{"compound": "near-interface oxygen vacancy in a-Al₂O₃/a-InGa₃Zn₂O₈", "system": "0.7 Å into the amorphous Al2O3 from interface 1, total charge 0, reaction: the O vacancy + H2 → 2 H on its cations", "method": "DFT (r2SCAN)", "remark": "one path at one site in one model; the reactants have a lower arrangement; only H's modes are counted; not checked against measurements", "ZPE correction to the forward barrier (H) [eV]": -0.023, "zero-point energy contribution to the forward reaction barrier for deuterium [eV]": -0.016, "ΔZPE of the reverse barrier with hydrogen [eV]": -0.049, "zero-point shift of the backward barrier, ²H [eV]": -0.035, "ΔE_ZPE (reaction, H) [eV]": 0.026, "ZPE correction to the reaction energy (D) [eV]": 0.019}
{"compound": "Si dangling bond back-bonded to three Si atoms near the HfO₂/Si(001) interface", "system": "0.6 Å into the Si from interface 1, the upper (001) face of Si against HfO2, total charge 0, reaction: Si• + H2O → Si-OH + H", "method": "DFT (r2SCAN)", "remark": "one path at one site in one model; the released atom ends up bonded, not free; an end point may not be fully relaxed; more than one step, with one saddle converged; only H's modes are counted; not checked against measurements", "ZPE correction to the forward barrier (H) [eV]": -0.211, "zero-point energy contribution to the forward reaction barrier for deuterium [eV]": -0.149, "ΔZPE of the reverse barrier with hydrogen [eV]": -0.076, "zero-point shift of the backward barrier, ²H [eV]": -0.054, "ΔE_ZPE (reaction, H) [eV]": -0.135, "ZPE correction to the reaction energy (D) [eV]": -0.095}
{"compound": "regular O atom near the interface of amorphous Al2O3 on ZnO(11-20)", "system": "1.7 Å into the amorphous Al2O3 from interface 1, total charge +1, reaction: O-H → H on another O, sought towards the channel's middle", "method": "DFT (r2SCAN)", "remark": "one path at one site in one model; only H's modes are counted; not checked against measurements", "ZPE correction to the forward barrier (H) [eV]": -0.137, "zero-point energy contribution to the forward reaction barrier for deuterium [eV]": -0.097, "ΔZPE of the reverse barrier with hydrogen [eV]": -0.131, "zero-point shift of the backward barrier, ²H [eV]": -0.093, "ΔE_ZPE (reaction, H) [eV]": -0.006, "ZPE correction to the reaction energy (D) [eV]": -0.004}
{"compound": "host Al-O bond close to the interface of an amorphous Al₂O₃ film on amorphous InGaZn₄O₇", "system": "1.3 Å into the amorphous Al2O3 from interface 2, total charge 0, reaction: Al-O + H2 → Al-H + H-O", "method": "DFT (r2SCAN)", "remark": "one path at one site in one model; more than one step, with one saddle converged; only H's modes are counted, with one too many at the saddle; not checked against measurements", "ZPE correction to the forward barrier (H) [eV]": 0.135, "zero-point energy contribution to the forward reaction barrier for deuterium [eV]": 0.095, "ΔZPE of the reverse barrier with hydrogen [eV]": 0.014, "zero-point shift of the backward barrier, ²H [eV]": 0.010, "ΔE_ZPE (reaction, H) [eV]": 0.121, "ZPE correction to the reaction energy (D) [eV]": 0.086}
{"compound": "normal Ge–Ge bond close to the interface between a nitrided GeO₂ film and a (001)-oriented Ge substrate", "system": "1.1 Å into the Ge from interface 2, total charge 0, reaction: Ge-Ge + H2 → Ge-H + H-Ge", "method": "DFT (r2SCAN)", "remark": "one path at one site in one model; only H's modes are counted; not checked against measurements", "ZPE correction to the forward barrier (H) [eV]": -0.047, "zero-point energy contribution to the forward reaction barrier for deuterium [eV]": -0.033, "ΔZPE of the reverse barrier with hydrogen [eV]": -0.086, "zero-point shift of the backward barrier, ²H [eV]": -0.061, "ΔE_ZPE (reaction, H) [eV]": 0.039, "ZPE correction to the reaction energy (D) [eV]": 0.028}
{"compound": "Si dangling bond backed by three Si atoms near the interface of SiO₂ on Si₀.₇₅Ge₀.₂₅(001) under strain to Si", "system": "0.8 Å into the Si0.75Ge0.25 from interface 2, total charge 0, reaction: Si• + H2 → Si-H + H", "method": "DFT (r2SCAN)", "remark": "one path at one site in one model; the released atom ends up bonded, not free; an end point may not be fully relaxed; the path dips below its end; only H's modes are counted; the same calculation in HSE06 missed its lab check", "ZPE correction to the forward barrier (H) [eV]": -0.112, "zero-point energy contribution to the forward reaction barrier for deuterium [eV]": -0.079, "ΔZPE of the reverse barrier with hydrogen [eV]": -0.122, "zero-point shift of the backward barrier, ²H [eV]": -0.087, "ΔE_ZPE (reaction, H) [eV]": 0.010, "ZPE correction to the reaction energy (D) [eV]": 0.007}
{"compound": "O vacancy near the interface of amorphous Al₂O₃ on bixbyite In₂O₃(001)", "system": "7.3 Å into the bixbyite In2O3 from interface 1, total charge +2, reaction: H in the O vacancy + H on a nearby anion → the vacancy + H2", "method": "DFT (r2SCAN)", "remark": "one path at one site in one model; may include a change elsewhere in the stack; an end point may not be fully relaxed; only H's modes are counted; not checked against measurements", "ZPE correction to the forward barrier (H) [eV]": -0.098, "zero-point energy contribution to the forward reaction barrier for deuterium [eV]": -0.069, "ΔZPE of the reverse barrier with hydrogen [eV]": -0.062, "zero-point shift of the backward barrier, ²H [eV]": -0.044, "ΔE_ZPE (reaction, H) [eV]": -0.035, "ZPE correction to the reaction energy (D) [eV]": -0.025}
{"compound": "an O vacancy near the interface of amorphous HfO2 on amorphous InGaZn4O7", "system": "2.9 Å into the amorphous InGaZn4O7 from interface 2, total charge 0, reaction: the O vacancy + H2 → 2 H on its cations", "method": "DFT (r2SCAN)", "remark": "one path at one site in one model; the reactants have a lower arrangement; only H's modes are counted; not checked against measurements", "ZPE correction to the forward barrier (H) [eV]": -0.114, "zero-point energy contribution to the forward reaction barrier for deuterium [eV]": -0.081, "ΔZPE of the reverse barrier with hydrogen [eV]": -0.067, "zero-point shift of the backward barrier, ²H [eV]": -0.047, "ΔE_ZPE (reaction, H) [eV]": -0.047, "ZPE correction to the reaction energy (D) [eV]": -0.033}
{"compound": "Si(110) surface covered with SiO₂", "system": "Si dangling bond (backed by three Si, a centre of the Pb family) near the interface, 0.9 Å into the Si from interface 1, total charge 0, reaction: Si• + H2O → Si-OH + H", "method": "DFT (r2SCAN)", "remark": "one path at one site in one model; the bonds that change differ from those named; the released atom ends up bonded, not free; only H's modes are counted; not checked against measurements", "ZPE correction to the forward barrier (H) [eV]": -0.211, "zero-point energy contribution to the forward reaction barrier for deuterium [eV]": -0.149, "ΔZPE of the reverse barrier with hydrogen [eV]": -0.107, "zero-point shift of the backward barrier, ²H [eV]": -0.076, "ΔE_ZPE (reaction, H) [eV]": -0.104, "ZPE correction to the reaction energy (D) [eV]": -0.073}
{"compound": "normal O site near the interface of an amorphous SiO₂ film on amorphous InGaZnO₄ (model 2)", "system": "0.4 Å into the amorphous SiO2 from interface 1, total charge +1, reaction: O-H → H on another O, sought towards the channel's middle", "method": "DFT (r2SCAN)", "remark": "one path at one site in one model; only H's modes are counted; not checked against measurements", "ZPE correction to the forward barrier (H) [eV]": -0.143, "zero-point energy contribution to the forward reaction barrier for deuterium [eV]": -0.101, "ΔZPE of the reverse barrier with hydrogen [eV]": -0.144, "zero-point shift of the backward barrier, ²H [eV]": -0.102, "ΔE_ZPE (reaction, H) [eV]": 0.001, "ZPE correction to the reaction energy (D) [eV]": 0.001}
{"compound": "O vacancy near the interface of amorphous HfO₂ on single-layer WS₂", "system": "1.1 Å into the amorphous HfO2 from interface 1, total charge +1, reaction: H in the O vacancy → the vacancy + H on a nearby anion", "method": "r²SCAN+rVV10", "remark": "one path at one site in one model; a lower spin state wasn't relaxed; only H's modes are counted; not checked against measurements", "ZPE correction to the forward barrier (H) [eV]": -0.004, "zero-point energy contribution to the forward reaction barrier for deuterium [eV]": -0.003, "ΔZPE of the reverse barrier with hydrogen [eV]": -0.111, "zero-point shift of the backward barrier, ²H [eV]": -0.078, "ΔE_ZPE (reaction, H) [eV]": 0.107, "ZPE correction to the reaction energy (D) [eV]": 0.075}
{"compound": "near-interface oxygen vacancy in a-HfO₂/a-InGaZnO₄", "system": "0.7 Å into the amorphous HfO2 from interface 2, total charge +2, reaction: H in the O vacancy + H on a nearby anion → the vacancy + H2", "method": "DFT (r2SCAN)", "remark": "one path at one site in one model; the reactants have a lower arrangement; only H's modes are counted; not checked against measurements", "ZPE correction to the forward barrier (H) [eV]": -0.098, "zero-point energy contribution to the forward reaction barrier for deuterium [eV]": -0.069, "ΔZPE of the reverse barrier with hydrogen [eV]": -0.055, "zero-point shift of the backward barrier, ²H [eV]": -0.039, "ΔE_ZPE (reaction, H) [eV]": -0.043, "ZPE correction to the reaction energy (D) [eV]": -0.030}
{"compound": "N vacancy near the interface of a SiO₂ layer on the polar faces of GaN", "system": "1.3 Å into the GaN from interface 1, the Ga face, (0001), of GaN against SiO2, total charge +1, reaction: the N vacancy + H2 → 2 H on its cations", "method": "DFT (r2SCAN)", "remark": "one path at one site in one model; only H's modes are counted; not checked against measurements", "ZPE correction to the forward barrier (H) [eV]": -0.021, "zero-point energy contribution to the forward reaction barrier for deuterium [eV]": -0.015, "ΔZPE of the reverse barrier with hydrogen [eV]": 0.003, "zero-point shift of the backward barrier, ²H [eV]": 0.002, "ΔE_ZPE (reaction, H) [eV]": -0.023, "ZPE correction to the reaction energy (D) [eV]": -0.017}
{"compound": "N(Si)2 dangling-bond defect near the Si(001)/Si₃N₄ interface", "system": "0.1 Å into the amorphous Si3N4 from interface 1, total charge 0, reaction: N• + H2 → N-H + H", "method": "DFT (r2SCAN)", "remark": "one path at one site in one model; the released atom ends up bonded, not free; a carrier stays in the bands, so the reacting atoms have another charge; only H's modes are counted; not checked against measurements", "ZPE correction to the forward barrier (H) [eV]": -0.065, "zero-point energy contribution to the forward reaction barrier for deuterium [eV]": -0.046, "ΔZPE of the reverse barrier with hydrogen [eV]": -0.193, "zero-point shift of the backward barrier, ²H [eV]": -0.137, "ΔE_ZPE (reaction, H) [eV]": 0.128, "ZPE correction to the reaction energy (D) [eV]": 0.090}
{"compound": "oxygen vacancy near the interface of silicon (001) with Si₄O₅N₂", "system": "0.3 Å into the amorphous Si4O5N2 from interface 1, total charge 0, reaction: Si-Si + HF → Si-F + H-Si", "method": "DFT (r2SCAN)", "remark": "one path at one site in one model; the reactants have a lower arrangement; only H's modes are counted; not checked against measurements", "ZPE correction to the forward barrier (H) [eV]": -0.108, "zero-point energy contribution to the forward reaction barrier for deuterium [eV]": -0.077, "ΔZPE of the reverse barrier with hydrogen [eV]": -0.091, "zero-point shift of the backward barrier, ²H [eV]": -0.064, "ΔE_ZPE (reaction, H) [eV]": -0.018, "ZPE correction to the reaction energy (D) [eV]": -0.012}
{"compound": "interface-adjacent O vacancy in the Al₂O₃/In₀.₅Ga₀.₅As(001) heterostructure with a cation-terminated In₀.₅Ga₀.₅As surface", "system": "5.8 Å into the amorphous Al2O3 from interface 1, the upper cation-terminated (001) face of In0.5Ga0.5As against Al2O3, total charge +2, reaction: H in the O vacancy + H on a nearby anion → the vacancy + H2", "method": "DFT (r2SCAN)", "remark": "one path at one site in one model; only H's modes are counted, with one too many at the saddle; not checked against measurements", "ZPE correction to the forward barrier (H) [eV]": -0.058, "zero-point energy contribution to the forward reaction barrier for deuterium [eV]": -0.041, "ΔZPE of the reverse barrier with hydrogen [eV]": -0.013, "zero-point shift of the backward barrier, ²H [eV]": -0.009, "ΔE_ZPE (reaction, H) [eV]": -0.045, "ZPE correction to the reaction energy (D) [eV]": -0.032}